DFT results

With DD-RSH-CAM, we obtain for KCuS in P6₃/mmc a theoretical maximum gap around the Fermi energy of 2.367 eV and a theoretical HOMO-LUMO energy gap ΔEHL of 2.367 eV.